r2SCAN meta-GGA run on Th2FeAcN5 (I4/mcm) finished: Th 6d PDOS per atom integrated over occupied states = 1.6, occupied Th 6d band center relative to the Fermi level = -3.52 eV, Th 5f PDOS per atom integrated over occupied states = 0.7, occupied Th 5f band center relative to the Fermi level = -2.43 eV, N 2p PDOS per atom integrated over occupied states = 3.9, occupied N 2p band center relative to the Fermi level = -3.07 eV
r2SCAN meta-GGA run on SnRu4Zr3 (R-3m) finished: Sn 5p PDOS per atom integrated over occupied states = 2.8, DOS-weighted average of E − E_VBM over occupied Sn 5p states = -4.13 eV
r2SCAN meta-GGA run on AgTc2Ti3 (P4/mmm) finished: Ti 3d PDOS per atom integrated over occupied states = 2.8, occupied Ti 3d band center relative to the Fermi level = -2.00 eV, Tc 4d PDOS per atom integrated over occupied states = 6.3, occupied Tc 4d band center relative to the Fermi level = -2.27 eV, Ag 4d PDOS per atom integrated over occupied states = 9.7, occupied Ag 4d band center relative to the Fermi level = -5.53 eV
r²SCAN+U run on NiCdTl2F6 (Fm-3m) finished: Tl 6s PDOS per atom integrated over occupied states = 1.9, DOS-weighted average of E − E_VBM over occupied Tl 6s states = -2.00 eV, Tl 6p PDOS per atom integrated over occupied states = 0.5, DOS-weighted average of E − E_VBM over occupied Tl 6p states = -3.08 eV, Cd 4d PDOS per atom integrated over occupied states = 9.9, DOS-weighted average of E − E_VBM over occupied Cd 4d states = -5.92 eV
r2SCAN meta-GGA run on Cu2PtSc (I4/mmm) finished: Sc 3d PDOS per atom integrated over occupied states = 2.0, occupied Sc 3d band center relative to the Fermi level = -3.05 eV, Pt 5d PDOS per atom integrated over occupied states = 9.1, occupied Pt 5d band center relative to the Fermi level = -3.83 eV, Cu 3d PDOS per atom integrated over occupied states = 9.7, occupied Cu 3d band center relative to the Fermi level = -3.04 eV
r²SCAN+rVV10 run on CsCdNpSe3 (Cmcm) finished: Cs 5p PDOS per atom integrated over occupied states = 6.0, DOS-weighted average of E − E_VBM over occupied Cs 5p states = -9.24 eV, Cd 4d PDOS per atom integrated over occupied states = 10, DOS-weighted average of E − E_VBM over occupied Cd 4d states = -9.43 eV, Np 6d PDOS per atom integrated over occupied states = 2.0, Np 5f PDOS per atom integrated over occupied states = 4.2
r2SCAN meta-GGA run on FeSr3N3 (Cmcm) finished: Fe 3d PDOS per atom integrated over occupied states = 6.2, DOS-weighted average of E − E_VBM over occupied Fe 3d states = -3.38 eV, N 2p PDOS per atom integrated over occupied states = 4.6, DOS-weighted average of E − E_VBM over occupied N 2p states = -2.87 eV
r2SCAN meta-GGA run on Cr2Tl2AsS6 (C2/m) finished: Tl 6s PDOS per atom integrated over occupied states = 1.8, DOS-weighted average of E − E_VBM over occupied Tl 6s states = -4.89 eV, Tl 6p PDOS per atom integrated over occupied states = 0.9, Cr 3d PDOS per atom integrated over occupied states = 4.7, DOS-weighted average of E − E_VBM over occupied Cr 3d states = -2.23 eV, As 4s PDOS per atom integrated over occupied states = 1.8
r2SCAN meta-GGA run on Bi2Pd6Te (Immm) finished: Pd 4d PDOS per atom integrated over occupied states = 9.3, occupied Pd 4d band center relative to the Fermi level = -2.92 eV, Bi 6s PDOS per atom integrated over occupied states = 1.7, occupied Bi 6s band center relative to the Fermi level = -11.47 eV, Bi 6p PDOS per atom integrated over occupied states = 3.1, occupied Bi 6p band center relative to the Fermi level = -3.84 eV
r2SCAN meta-GGA run on InPd2RhSc4 (R-3m) finished: In 5s PDOS per atom integrated over occupied states = 1.3, occupied In 5s band center relative to the Fermi level = -5.96 eV, In 5p PDOS per atom integrated over occupied states = 2.8, occupied In 5p band center relative to the Fermi level = -2.29 eV
r2SCAN meta-GGA run on CoPt2 (I4/mmm) finished: Co 3d PDOS per atom integrated over occupied states = 7.6, occupied Co 3d band center relative to the Fermi level = -2.89 eV, Pt 5d PDOS per atom integrated over occupied states = 9.0, occupied Pt 5d band center relative to the Fermi level = -3.51 eV
r2SCAN meta-GGA run on LaRh4Ga6 (P-6m2) finished: La 5d PDOS per atom integrated over occupied states = 2.0, occupied La 5d band center relative to the Fermi level = -2.64 eV, La 4f PDOS per atom integrated over occupied states = 0.2, occupied La 4f band center relative to the Fermi level = -1.63 eV, Rh 4d PDOS per atom integrated over occupied states = 8.4, occupied Rh 4d band center relative to the Fermi level = -2.54 eV
r²SCAN+rVV10 run on Y2GeSe (R-3m) finished: Y 4d PDOS per atom integrated over occupied states = 2.0, Ge 4s PDOS per atom integrated over occupied states = 1.4, occupied Ge 4s band center relative to the Fermi level = -7.83 eV, Ge 4p PDOS per atom integrated over occupied states = 3.3, occupied Ge 4p band center relative to the Fermi level = -1.37 eV, Se 4p PDOS per atom integrated over occupied states = 4.7
r2SCAN meta-GGA run on Sn2Au2Pd3 (C2/m) finished: Sn 5p PDOS per atom integrated over occupied states = 2.6, occupied Sn 5p band center relative to the Fermi level = -4.10 eV
r2SCAN meta-GGA run on Rh6HoGe4 (P-6m2) finished: Ge 4p PDOS per atom integrated over occupied states = 2.7, occupied Ge 4p band center relative to the Fermi level = -4.14 eV
r2SCAN meta-GGA run on CaSeO4 (P6422) finished: Se 4p PDOS per atom integrated over occupied states = 1.4, DOS-weighted average of E − E_VBM over occupied Se 4p states = -5.07 eV, O 2p PDOS per atom integrated over occupied states = 5.0, DOS-weighted average of E − E_VBM over occupied O 2p states = -1.98 eV
r2SCAN meta-GGA run on CsTaAs2O8 (C2/m) finished: As 4p PDOS per atom integrated over occupied states = 1.2, DOS-weighted average of E − E_VBM over occupied As 4p states = -4.50 eV, O 2p PDOS per atom integrated over occupied states = 5.0, DOS-weighted average of E − E_VBM over occupied O 2p states = -2.25 eV
r2SCAN meta-GGA run on Pd9AuTe2 (P4/mmm) finished: Te 5p PDOS per atom integrated over occupied states = 3.7, occupied Te 5p band center relative to the Fermi level = -5.51 eV
r²SCAN+rVV10 run on LiNO2·H2O (P21/c) finished: N 2p PDOS per atom integrated over occupied states = 2.5, DOS-weighted average of E − E_VBM over occupied N 2p states = -5.80 eV, H 1s PDOS per atom integrated over occupied states = 0.4, DOS-weighted average of E − E_VBM over occupied H 1s states = -7.21 eV, O 2p PDOS per atom integrated over occupied states = 4.7, DOS-weighted average of E − E_VBM over occupied O 2p states = -3.81 eV
r2SCAN meta-GGA run on Cr8MnCu3Se16 (R3m) finished: Cu 3d PDOS per atom integrated over occupied states = 9.7, occupied Cu 3d band center relative to the Fermi level = -2.15 eV, Mn 3d PDOS per atom integrated over occupied states = 5.3, occupied Mn 3d band center relative to the Fermi level = -3.34 eV, Cr 3d PDOS per atom integrated over occupied states = 4.7, occupied Cr 3d band center relative to the Fermi level = -2.16 eV
r²SCAN+U run on Co2IO6 (P2/m) finished: Co 3d PDOS per atom integrated over occupied states = 7.0, DOS-weighted average of E − E_VBM over occupied Co 3d states = -3.46 eV, I 5p PDOS per atom integrated over occupied states = 1.4, DOS-weighted average of E − E_VBM over occupied I 5p states = -6.89 eV, O 2p PDOS per atom integrated over occupied states = 5.0, DOS-weighted average of E − E_VBM over occupied O 2p states = -3.28 eV
r²SCAN+U run on 12R-CrNaCs2F6 finished: Cs 5p PDOS per atom integrated over occupied states = 5.9, DOS-weighted average of E − E_VBM over occupied Cs 5p states = -6.40 eV, Cr 3d PDOS per atom integrated over occupied states = 3.9, DOS-weighted average of E − E_VBM over occupied Cr 3d states = -1.96 eV, F 2p PDOS per atom integrated over occupied states = 5.7, DOS-weighted average of E − E_VBM over occupied F 2p states = -3.28 eV
r2SCAN meta-GGA run on UPd2K2S4 (C2/m) finished: K 3p PDOS per atom integrated over occupied states = 6.0, occupied K 3p band center relative to the Fermi level = -14.51 eV, Pd 4d PDOS per atom integrated over occupied states = 9.1, occupied Pd 4d band center relative to the Fermi level = -2.60 eV, U 6d PDOS per atom integrated over occupied states = 2.6, U 5f PDOS per atom integrated over occupied states = 2.9
r2SCAN meta-GGA run on Rh2KAs2 (I4/mmm) finished: As 4p PDOS per atom integrated over occupied states = 3.6, occupied As 4p band center relative to the Fermi level = -4.21 eV